Sb3AsS6 [P2_1/m]
functional: HSE06
calculated lowest direct bandgap: 0.97 eV
calculated E_g (with SOC): 0.82 eV
calculated lowest direct bandgap including spin-orbit interaction: 0.95 eV

SrMgI4 [P2/m]
functional: HSE06
calculated lowest direct bandgap: 3.97 eV
calculated E_g (with SOC): 3.66 eV
calculated lowest direct bandgap including spin-orbit interaction: 3.66 eV

RbZrCl5 [C2/c]
functional: HSE06
calculated lowest direct bandgap: 4.22 eV
calculated E_g (with SOC): 4.15 eV

C5H10N2O2 [P2_1/c]
functional: r²SCAN+rVV10
calculated lowest direct bandgap: 4.57 eV

C18H12O14Yb2 [P-1]
functional: HSE06
calculated lowest direct bandgap: 4.12 eV

Hg2PuCl8 [P-1]
functional: HSE06
calculated lowest direct bandgap: 2.19 eV

BaSn2S3 [Pm]
functional: HSE06
calculated lowest direct bandgap: 1.22 eV
calculated E_g (with SOC): 1.20 eV
calculated lowest direct bandgap including spin-orbit interaction: 1.20 eV

NaNdP4O12 [P21/c]
functional: HSE06
remark: 4f levels left out
calculated lowest direct bandgap: 7.68 eV

Ag3Mg2(PO4)3 [C2/c]
functional: HSE06
calculated lowest direct bandgap: 1.11 eV

Gd2MnSbO7 [Imma]
functional: r²SCAN+U
calculated lowest direct bandgap: 0.34 eV
calculated E_g (with SOC): 0.33 eV

SrPdO3 [R-3c]
functional: HSE06
calculated lowest direct bandgap: 1.11 eV
calculated E_g (with SOC): 1.12 eV
calculated lowest direct bandgap including spin-orbit interaction: 1.12 eV

Cs3Ag2PuCl8 [C2/m]
functional: HSE06
calculated lowest direct bandgap: 3.51 eV

C10H13NO4 [P-1]
functional: r²SCAN+rVV10
calculated lowest direct bandgap: 2.48 eV

CaGa2As2 [P2/m]
functional: HSE06
calculated lowest direct bandgap: 1.05 eV
calculated E_g (with SOC): 1.05 eV

MnN2Br2 [C2/m]
functional: HSE06
calculated lowest direct bandgap: 4.70 eV

Fr2TaBr6 [Fm-3m]
functional: HSE06
calculated lowest direct bandgap: 1.40 eV

BaNiB2O5 [P1]
functional: HSE06
calculated lowest direct bandgap: 4.36 eV

Li2Ca3BiO6 [C2/m]
functional: HSE06
calculated lowest direct bandgap: 2.30 eV

NaPd(SO4)2 [C2/m]
functional: HSE06
calculated lowest direct bandgap: 2.07 eV

SrTeO4 [Pbcn]
functional: HSE06
calculated lowest direct bandgap: 4.34 eV
calculated E_g (with SOC): 4.33 eV
calculated lowest direct bandgap including spin-orbit interaction: 4.34 eV

MgZrN2 [I4_1/amd]
functional: GW (G0W0 from r²SCAN)
calculated lowest direct bandgap: 1.66 eV
quasiparticle weight at the valence band maximum: 0.76
renormalisation factor Z at the conduction-band minimum: 0.81
calculated E_g (with SOC): 1.64 eV
calculated lowest direct bandgap including spin-orbit interaction: 1.64 eV

jacobsite (MnFe2O4)
functional: HSE06
calculated lowest direct bandgap: 1.63 eV

Na2Pb2(CO3)3 [Amm2]
functional: HSE06
calculated lowest direct bandgap: 5.38 eV
calculated E_g (with SOC): 4.46 eV
calculated lowest direct bandgap including spin-orbit interaction: 4.71 eV

Ba2PbTe3 [Immm]
functional: HSE06
calculated lowest direct bandgap: 2.21 eV
calculated E_g (with SOC): 1.73 eV
calculated lowest direct bandgap including spin-orbit interaction: 1.86 eV